{"formula": "Sr2Pt (312)", "sg": "I4/mcm", "xc": "DFT-r2SCAN", "work function Φ [eV]": 2.59}